PBEsol predicts that Ti2Al3Ag3 in Pm (remark: doubtful: the cells may differ in a second way, such as a distortion that only some of them made, so their differences needn't come from the stated change) has an energy of formation of -0.20 eV/atom.
PBEsol gives TiCu₂Al₃ in P4/mmm, No. 123 a bulk modulus of 128 GPa.
PET-OMAD-S (machine-learned potential) predicts that Hf2Zr4B3C in C2 (remark: without LO-TO splitting) has a top optical phonon of 557 cm-1.
HSE06 gives Ba₂AgGa in R3m, No. 160 a lowest optical phonon at the zone centre (negative if imaginary) of 54.58 cm⁻¹.
rev-vdW-DF2 predicts that Sr4PbSe5 in I4/m has a volume of 30.9 Å³/atom.
PBEsol gives Zn₃InSnSe₂ in R3̄m, No. 166 a bulk modulus of 61 GPa.
r²SCAN+D3(BJ) gives PtPdTe3S in P3m1 a density of states within about 0.2 eV of the Fermi level of 0.456 states/eV per atom, a shear modulus (Hill average) of 30.71 GPa, a Young's modulus (Hill average) of 79.09 GPa, an elastic constant C11 of 146.9 GPa, an elastic constant C12 of 55.30 GPa and an elastic constant C13 of 38.11 GPa.
r²SCAN+D3(BJ) gives BeS in P4/nmm (on the lattice of BeSe) a mean distance to the nearest neighbour of 2.152 Å and a mean distance from the S site to its 4 nearest neighbours of 2.152 Å.
PBEsol predicts that Ti₂WAl in P4/mmm, No. 123 has a resistivity times mean free path, ρλ (mean over directions) of 12.09 10⁻¹⁶ Ω m², a resistivity times mean free path, ρλ (in the basal plane) of 10.72 10⁻¹⁶ Ω m², a resistivity times mean free path, ρλ (along c) of 16.21 10⁻¹⁶ Ω m², a Poisson's ratio (Hill average) of 0.279, a longitudinal speed of sound in a polycrystal of 5.671 km/s and a transverse speed of sound in a polycrystal of 3.139 km/s.
r²SCAN+D4 predicts that InAlS₃ in R3m, No. 160 (biaxial ε∥ = +0.75%, (0001) plane) has a calculated smallest direct gap of 2.389 eV.
PBEsol predicts that Mg₂SiSe₄ in Fd3̄m, No. 227 (1.5 GPa) has a lowest optical phonon at the zone centre (negative if imaginary) of 63.58 cm⁻¹.
SG4 predicts that CsNaBr₂ in R3̄m, No. 166 (3 GPa) has a static permittivity of 5.4.
ωB97X predicts that Rb₂MgI₄ in I4/mmm, No. 139 (at the lattice parameters of Cs₂MgI₄) has a calculated smallest direct gap of 8.163 eV.
PET-MAD-S 1.6+D3(BJ) (machine-learned potential) predicts that HgZnTe2 in I-42d has a mean lattice thermal conductivity at 300 K of 1.920 W/(m K), a lattice thermal conductivity across the c axis at 300 K of 1.910 W/(m K), a lattice thermal conductivity along the c axis at 300 K of 1.941 W/(m K) and a mean lattice thermal conductivity at 300 K with a single isotope of each element of 1.934 W/(m K).
r²SCAN gives Mg₂CdO₃ in I4/mmm, No. 139 a calculated smallest direct gap of 3.202 eV.
SevenNet-l3i5 (machine-learned potential) predicts that Ta₆SeS in Pm3̄, No. 200 has a shear modulus (Hill average) of 53.54 GPa, a Young's modulus (Hill average) of 148.6 GPa, a highest zone-centre vibration of the computed cell of 202.2 cm⁻¹, a Poisson's ratio (Hill average) of 0.387, a longitudinal speed of sound in a polycrystal of 4.464 km/s and a transverse speed of sound in a polycrystal of 1.914 km/s.
LMBJ predicts that LiTaIrGa in F4̄3m, No. 216 has a mean electron mass of 0.35 m_e.
SevenNet-l3i5 (machine-learned potential) predicts that CdMgS₂ in P4/mmm, No. 123 has a lowest optical phonon at the zone centre (negative if imaginary) of 69.50 cm⁻¹.
HSE06 gives CaLaZnIn in F-43m a density of states within about 0.2 eV of the Fermi level of 0.363 states/eV per atom and a mean Fermi velocity of 5.965 10⁵ m/s.
PBEsol predicts that Cs2H2FCl3 in Fmm2 (+2.4% uniaxial strain along [100]) has a volume of 27.6 Å³/atom.
r²SCAN predicts that Ba₃Bi₂ in R3̄, No. 148 has a lowest optical phonon at the zone centre (negative if imaginary) of 40.04 cm⁻¹, a mean lattice thermal conductivity at 300 K of 0.601 W/(m K), a lattice thermal conductivity across the c axis at 300 K of 0.620 W/(m K), a lattice thermal conductivity along the c axis at 300 K of 0.565 W/(m K) and a mean lattice thermal conductivity at 300 K with a single isotope of each element of 0.602 W/(m K).
AK13 predicts that CdZn₃O₄ in P4̄m2, No. 115 has a mean electronic relative permittivity of 4.189 and a long-wavelength refractive index (mean over directions) of 2.047.
r²SCAN predicts that SrSnSSe in Pmm2, No. 25 has an energy of formation of -1.41 eV/atom.
LDA predicts that beta-zirconium monosilicide in Cmcm, No. 63 (uniaxial strain ∥ [010]: -1.2%) has a density of states within about 0.2 eV of the Fermi level of 0.289 states/eV per atom.
MACE-MPA-0 (machine-learned potential) gives NiAg2In in I4/mmm a volume of 16.9 Å³/atom.
PBEsol predicts that KHgF in P4/nmm has a bulk modulus of 18 GPa.
PBEsol gives KRbS in P63/mmc a lowest optical phonon at the zone centre (negative if imaginary) of 42.79 cm⁻¹, a mean electronic relative permittivity of 3.862 and a long-wavelength refractive index (mean over directions) of 1.965.
PBEsol gives Hg₃Se₂Te in Imm2, No. 44 a volume of 30.6 Å³/atom.
rVV10 predicts that Mg₂PbSiP₄ in I4̄, No. 82 has a volume of 24.2 Å³/atom.
PBEsol predicts that HfSnO₄ in C2/c, No. 15 (biaxially strained by +1.5% in the (100) plane, cell otherwise fixed) has an energy relative to the unstrained cell of 7.311 meV/atom and a mean in-plane stress, positive in tension of 6.659 GPa.
RPA@r²SCAN predicts that AgInGeTe₂S₂ in C2, No. 5 (remark: doubtful: it includes the strain energy of another functional's geometry) has an energy of mixing from AgInGeS4 and AgInGeTe4 in the I-4 structure of 20.89 meV/atom.
HSE06 gives ScAsSe₃ in P2₁/m, No. 11 a calculated smallest direct gap of 1.182 eV.